Calculations on the (0001) surface of MgHfO3 in R-3 with the study of adsorption in HSE06 (starting from r2SCAN's structures) yield an adsorption energy of F by HSE06 of 2.14 eV.
With DFT-r2SCAN, we obtain for RbNa3Li12Si4O16 in I4/m, tetragonal an energy of formation of -2.51 eV per atom.